Simulation summary

At the harmonic transition-state theory on r2SCAN+rVV10//rev-vdW-DF2 level, the reaction Ru(Me-amd)2(CO)2* → Ru(CH3NC(CH3)NCH2)(Me-amd)(CO)2* + H* on Ru(10-15) precovered with 10.6 B per nm² (1.69 nm² cell, Me-amd: N,N'-dimethylacetamidinate) (remark: the same calculation in rev-vdW-DF2 missed its lab check on clean surfaces' barriers; the barrier may be far too high, as the path may not begin at the reactant's lowest pose; the surface itself rearranges; the search may have missed a lower arrangement of the layer; may be too fast, as any rise to the separated fragments isn't counted) shows a log₁₀ of the surface reaction probability per collision from the gas phase at 300 °C of 0.0.
At the DD-PBE0 on HSE06 geometries level, Hg incorporated on the Ga sublattice in GaN (charge +1, spin 1, about Cs symmetry, nucleus: Ga with 4 N at 1.93 to 1.94 Å, 1.94 Å from the atom with the most spin, mean of 2 alike) shows a CQ(⁶⁹Ga) of 10.9 MHz and a spin density integrated over the atom's Voronoi cell of -0.004 electrons.
At the PBEsol on HSE06 geometries level, Zr on Mg's site in MgO in Fm-3m (charge 0, spin 1, about D4h symmetry, nucleus: O with 5 Mg at 2.02 to 2.14 Å and 1 Zr at 2.21 Å, 2.21 Å from the atom with the most spin, mean of 4 alike) (remark: a mean over unlike nuclei or directions) shows an isotropic ¹⁷O hyperfine constant A_iso of -3.40 MHz, an electron–nuclear dipolar coupling constant T for ¹⁷O (A∥ = A_iso + 2T) of -3.16 MHz, an e²qQ/h for ¹⁷O of -0.97 MHz and a spin density integrated over the atom's Voronoi cell of 0.062 electrons.
According to transition-state theory with Eckart tunneling on PBE0-D3(BJ)//ωB97X-D3(BJ), the gas-phase metathesis Si(CH3)3(N(CH3)2) + SiCl(CH3)3 → SiCl(CH3)2(N(CH3)2) + Si(CH3)4 (remark: not checked against measurements) has a log10 k_HPL at 100 °C (k in cm³/molecule/s) of -45.0, a log10 k_HPL at 200 °C (k in cm³/molecule/s) of -38.8, a log10 k_HPL at 300 °C (k in cm³/molecule/s) of -34.8 and a log10 k_HPL at 400 °C (k in cm³/molecule/s) of -32.0.
According to r2SCAN + transition-state theory, interstitial H in amorphous In-Ti oxide (In:Ti = 5:1) (mean over sites) (remark: a learned potential made the glass; not checked against measurements; leaves out hops that are too fast for the theory, which lowers the mean) has a log10(k/s⁻¹) for the lowest-barrier proton transfer between O atoms at 100 °C, q = +1 of 4.4, a log10(k/s⁻¹) for the lowest-barrier proton transfer between O atoms at 250 °C, q = +1 of 7.0 and a log10(k/s⁻¹) for the lowest-barrier proton transfer between O atoms at 400 °C, q = +1 of 8.4.
According to DD-PBE0 on HSE06 geometries, Al on Ti's site next to interstitial H in anatase TiO2 in I41/amd (charge +1, spin 1/2, about Cs symmetry, nucleus: O with 3 Ti at 1.92 to 1.99 Å, 2.73 Å from the atom with the most spin, mean of 2 alike) (remark: a lower, rearranged state exists) has an isotropic ¹⁷O hyperfine constant A_iso of -7.60 MHz, an electron–nuclear dipolar coupling constant T for ¹⁷O (A∥ = A_iso + 2T) of -6.92 MHz, an e²qQ/h for ¹⁷O of -1.10 MHz and a spin density integrated over the atom's Voronoi cell of 0.040 electrons.
According to DFT (r2SCAN), O-deficient site (V_O) with added S close to the a-SiO2/a-InGaZnO4 interface (within non-crystalline SiO2, 0.3 Å from interface no. 1) (remark: one site in one model; a nearby site is lower; a lower state of another sort isn't counted; not checked against measurements) has a passivation energy referenced to crystalline orthorhombic S8, negative when exothermic, with EF at mid-gap of amorphous InGaZnO4 of 0.43 eV and an energy change on passivating with H2S and liberating H2 (negative if exothermic), EF at mid-gap of amorphous InGaZnO4 of 0.71 eV.
At the DFT (r2SCAN) level, nitrogen trapped by the carbon vacancy in Ti2AlC in P6_3/mmc, hexagonal (N uptake from NH3 with H2 evolution, at a site bordered by 6 Ti, counting the cost of creating the vacancy by moving one C to its elemental phase) (remark: not checked against measurements) shows a solution energy without ZPE correction of -1.09 eV and a ZPE-corrected solution energy of -1.51 eV.
At the DD-PBE0 on HSE06 geometries level, Ga incorporated on the Si sublattice neighboring Li at an interstitial site in α-quartz SiO2 in P3_221, trigonal (charge -1, spin 1/2, about C1 symmetry, nucleus: O with 1 Si at 1.57 Å and 1 Ga at 1.85 Å, 1.85 Å from the atom with the most spin) (remark: this charge is never the stable one) shows an isotropic ¹⁷O hyperfine constant A_iso of -55.8 MHz, an electron–nuclear dipolar coupling constant T for ¹⁷O (A∥ = A_iso + 2T) of -5.83 MHz, an e²qQ/h for ¹⁷O of -4.19 MHz and a spin density integrated over the atom's Voronoi cell of 0.041 electrons.
According to PBE0-D3(BJ) on r2SCAN+rVV10 geometries, the reaction Al-O + H2 → Al-H + H-O of one molecule with one Al-O bond in amorphous-phase HfAl2O5 (local environment of one typical 1.79 Å bond: 4 O around the attacked Al, 2 Al and 2 Hf around the departing O, with angles of 107°, 109° and 110° to the bond at the latter) (remark: barely checked against measurements; a learned potential made the glass; other bonds change too; probably about 0.2 eV too low, to judge by coupled cluster on molecules; the search is unsure in glasses with a metal; the attacked bond doesn't fully break) has a reaction barrier measured from the free molecule and the empty glass of 2.61 eV and an activation energy relative to the molecule's lowest-energy state next to the bond of 1.09 eV.
According to r2SCAN+rVV10//rev-vdW-DF2, the reaction Mo((CH3)3CN)2(N(CH3)2)* → Mo((CH3)3CN)2* + N(CH3)2* on Si-terminated Mo5Si3(110) (remark: the same calculation in rev-vdW-DF2 missed its lab check) has an energy barrier for the surface reaction from the adsorbed initial state of 0.18 eV.
According to harmonic transition-state theory on r2SCAN+rVV10//rev-vdW-DF2, the reaction HCOOH* → HCOO* + H* on Mo(110) precovered with 1.8 CH2CHCHCH2 per nm² (1.12 nm² cell) (remark: the same calculation in rev-vdW-DF2 missed its lab check on clean surfaces' barriers; the layer has a lower arrangement that the search missed) has a log10(kf/s⁻¹) at 200 °C of 9.2, a log10(kf/s⁻¹) at 300 °C of 9.9, a log10(kf/s⁻¹) at 400 °C of 10.4 and a log10 of the backward rate constant in site⁻¹ s⁻¹ at 300 °C and unit coverages of -5.1.
At the HISS level, F on C's site next to a vacancy of C in 4H-SiC in P63mc (on the quasi-cubic site of C and the quasi-cubic site of C, net spin 0 μB at charge +1 and 1 μB at charge 0, in a metastable form at charge +1) (remark: such values missed their lab check) shows an Eem for electron capture at q = +1 (vertical, if radiative) of 0.64 eV, an E_abs for electron photoemission to the conduction band from q = 0 (vertical) of 2.08 eV, a vertical emission energy for recombination of a valence band hole with the defect in charge state 0 of 1.60 eV and an E_abs for hole photoemission to the valence band from q = +1 (vertical) of 3.05 eV.
According to LC-ωPBE-D3(BJ)/SMD//B3LYP-D4, H3PO4-promoted hydrolysis of the boron–nitrogen bond of B(NH2)(OH)-NHB(NH2)2, a cluster model of BN, in water (associative attack at 1 molar etchant, with 3 more water molecules included explicitly) (remark: this method missed its lab check) has a Gibbs free energy of the product complex relative to the separated reactants at 25 °C of -64.1 kJ/mol.
At the r2SCAN+rVV10 level, the (0001) surface of Bi2Te3 in R-3m (tetradymite structure, 21.0 Å slab, relaxed in the 1×1 cell, cut between atomic planes 2.97 Å apart, with Te outermost on both sides) (remark: may be a surface state) shows an E_vac − E_HOMO of 5.32 eV.
At the TASK on r2SCAN geometries level, AlP:O (F-43m, [O] = 1.5×10²¹ cm⁻³, 6.25% of the P sublattice) (periodic dopant array, charge state q = 0, cell fixed to the undoped r2SCAN lattice, local symmetry 3m, no SOC) (remark: not checked against measurements) shows a shift of the valence band maximum on doping, referenced to the host atomic cores of -0.042 eV, a spectral weight retained by the valence band edge of 83 %, an O-projected weight of the valence-band edge of 0.9 %, a valence band edge spin splitting (minority minus majority) of 0.022 eV, a ΔE_CBM (doped minus undoped, host cores aligned) of 0.060 eV and a conduction-band-edge spectral weight after doping of 84 %.
According to r2SCAN on HSE06 geometries, Mg incorporated on the Ga sublattice neighboring Mg incorporated on the Ga sublattice in beta-Ga2O3 (charge +1, spin 3/2, on the Ga site with 6 O at a mean 2.00 Å and the Ga site with 6 O at a mean 2.00 Å, about C1 symmetry, nucleus: O with 3 Ga at 1.89 to 2.01 Å, 4.05 Å from the atom with the most spin) (remark: in a test radical the isotropic part was over 25% off the all-electron value) has an isotropic ¹⁷O hyperfine constant A_iso of -20.9 MHz and an electron–nuclear dipolar coupling constant T for ¹⁷O (A∥ = A_iso + 2T) of -16.1 MHz.
At the hybrid DFT (HSE06) level, Sc on Hf's site next to a vacancy of O in HfZrO4 in Pc (polar orthorhombic phase, Hf and Zr in alternate (001) planes, charge +2, spin 1/2, on the O site with 2 Hf and 1 Zr at a mean 2.11 Å, about C1 symmetry, nucleus: O with 2 Zr at 2.02 to 2.30 Å and 1 Hf at 2.11 Å, 2.54 Å from the atom with the most spin) (remark: the sign means little, as η is near 1) shows an e²qQ/h for ¹⁷O of 2.13 MHz and a quadrupole asymmetry parameter of 0.95.
At the ωB97X-D3(BJ) level, the gas-phase insertion Mo((CH3)3CN)2Cl2 + SiH2 → Mo((CH3)3CN)2(SiH2Cl)Cl shows a separation in the product of the molybdenum and chlorine atoms whose bond was cleaved of 3.74 angstrom, a Mo–Cl Mayer bond order in the product (broken bond) of 0.04, a product Mo-Si bond length (bond formed by the reaction) of 2.48 angstrom, a MBO of the newly formed Mo–Si bond in the product of 0.93, a product Si-Cl bond length (bond formed by the reaction) of 2.08 angstrom and a MBO of the newly formed Si–Cl bond in the product of 1.06.
According to optB88-vdW on rev-vdW-DF2 geometries, an ordered monolayer of the phosphonic acid C8H19O3P (R-PO(OH)2 → RPO3H* + H*, R = octyl, H* on a surface anion) on bare tetragonal SrTiO3(001), TiO2-ended (1-molecule cell, 3.3 molecules/nm²) (remark: not checked against measurements) has a monolayer formation energy per molecule from the uncoated substrate and the vapor (negative values favorable) of -4.11 eV.
According to r2SCAN+rVV10 + transition-state theory with a kT/h prefactor, a Si dangling bond (backed by three O) near the interface of SiO2 on Si(001) (3.1 Å into the amorphous SiO2 from interface 1, total charge 0, reaction: Si• + H2O → Si-OH + H) (remark: one path at one site in one model; the bonds that change differ from those named; the released atom ends up bonded, not free; not checked against measurements) has a common logarithm of the zero-point-corrected back-reaction rate in s⁻¹ at 125 °C of -4.5 and a common logarithm of the zero-point-corrected back-reaction rate in s⁻¹ at 400 °C of 2.8.
At the optB86b-vdW on r2SCAN geometries level, V on Si's site in NiSi in Pnma (remark: not checked against measurements) shows a dissolution energy of V with elemental bulk V and Si as reference states of 1.73 eV.
At the DFT (r2SCAN) level, an O atom (bonded to 1 Ga and 3 Zn; 3.63 Å from the defect) at an O vacancy (charge +2; the missing O was bonded to 1 Ga and 3 Zn; nearest metals Ga at 2.1 Å, Zn at 2.4 Å, Zn at 2.4 Å, Zn at 2.6 Å and Zn at 3.3 Å) in amorphous Ga-Zn oxide (Ga:Zn = 1:2) (remark: not checked against measurements; a learned potential made the glass; includes a lasting rearrangement of the glass; without the cell's charged background, about 0.2 eV higher per unit of positive charge; with the core hole its sign may differ) shows an initial-state O 1s core-level binding energy shift relative to the O average in the defect-free film of 0.21 eV and a defect-induced initial-state shift in the O 1s binding energy of the same atom of 0.11 eV.
At the DFT (r2SCAN) level, a Zn atom (bonded to 4 O and 1 H; to 4 O without the defect; 1.93 Å from the defect) at interstitial H (charge -1; as H on metal; nearest metals Zn at 1.6 Å, Zn at 1.9 Å, In at 2.2 Å, Zn at 3.0 Å and Zn at 3.1 Å) in amorphous In-Zn-O with In:Zn = 1:3 (remark: such values missed their lab check; a learned potential made the glass; usually not the lowest form at this charge) shows a QCC C_Q for Zn-67 of 23.6 MHz and a η (EFG) of 0.55.
According to PBEsol at r2SCAN's lattice, S incorporated on the As sublattice neighboring a vacant As site in CuAu-I ordered In0.5Ga0.5As (In and Ga layered alternately on (001) planes (idealized ordering of a mostly random alloy), defect charge 0, C1 symmetry) has a mean bond length d_S–Ga from the defect S to its 2 nearest Ga atoms (64-atom host supercell, 1×1×1 k-mesh) of 2.428 angstrom.
According to RPBE//rev-vdW-DF2, the Langmuir–Hinshelwood step cyclo[CH(O)CHCH2CH2CHCH](a) + O(a) → cyclo[CH(O)CHCHCH2CHCH](a) + OH(a) over Ir(100) (remark: not checked against measurements) has a reaction energy for separately adsorbed reactants and products of -0.49 eV.
At the RPBE on r2SCAN geometries level, Os diffusing by the vacancy mechanism in Ti2CN in I4_1/amd, tetragonal (ordered-alloy cell, substitutional defect at Ti as a complex with a Ti monovacancy) (remark: not checked against measurements) shows an impurity–vacancy binding energy (positive if attractive) of 0.42 eV.
According to r2SCAN on HSE06 geometries, Ti incorporated on the B sublattice in c-BN (charge 0, spin 1/2, about D2d symmetry, nucleus: Ti with 4 N at 1.85 Å, part of the defect and with the most spin) (remark: transition-metal guests' couplings missed their lab check; much of the isotropic part may be the PAW potential's error; the orbital term is left out, and may be large; in a test radical the isotropic part was over 25% off the all-electron value) has an A_iso(⁴⁷Ti) of 30.8 MHz.
At the binary-encounter-Bethe (BEB) theory on Hartree-Fock orbitals with an ωB97M-V threshold level, gaseous GaCl(NMe3) (name: chloro(trimethylamine)gallium) (remark: this method missed its lab check) shows a peak total electron-impact ionisation cross-section of 16.8 Å².
At the LAK with a full core hole on r2SCAN geometries level, an O atom (neighbours Ga at 1.80 Å (which has 4 O), Ga at 1.84 Å (3 O); 2.34 Å from the defect) at an O vacancy (charge 0; the missing O was bonded to 3 Ga; nearest metals Ga at 1.2 Å, Ga at 1.7 Å, Ga at 2.6 Å, Ga at 3.1 Å and Ga at 3.1 Å) in amorphous Ga-Zn-O with Ga:Zn = 5:1 (convolved with a 1 eV broadening function, energies calibrated on the observed peak of ZnO) (remark: not checked against measurements; a learned potential made the glass; includes a lasting rearrangement of the glass) shows a maximum cross-section σ_max of the 1st of 4 O K-edge absorption peaks of 0.84 Mb, a peak absorption cross section at the oxygen K edge (2nd peak out of 4) of 0.95 Mb, a maximum cross-section of the 3rd of 4 peaks in the O K-edge absorption spectrum of 0.45 Mb and a σ_abs at the 4th of 4 O K-edge maxima of 0.41 Mb.
At the RPBE level, carbon grain boundary diffusion in fcc rhodium at the Σ9 (114)[1-10] symmetric tilt GB (remark: the same calculation in r2SCAN missed its lab check) shows a relative stability of substitutional C (energy above the lowest-energy C state there) of 1.15 eV and an energy of the C interstitial relative to the lowest-energy C configuration there of 0.00 eV.
According to DFT (LDA), a bilayer of GaSe-type GaInS2 (S-Ga-In-S from the bottom) on PtSe2 in AbC CbbC stacking (stacking written from the bottom layer up, anion sites capitalized, lattice mismatch fully accommodated by strain) (remark: not checked against measurements) has an energy relative to AbC AccA stacking of 81.96 meV per unit cell, a vertical separation between the closest atomic planes of neighboring layers of 3.729 angstrom and a potential step (top vacuum minus bottom vacuum) of -307.2 mV.